Calculated properties

Task: estimate the DFT-r2SCAN result for carbon dissolved at low concentration in MoB3 (molybdenum triboride) in R-3m, No. 166.
Answer: E_sol(C_B) 1.27 eV, solution energy of C on the B site at saturation 1.96 eV and change in supercell volume on replacing one boron atom with carbon -1.8 Å³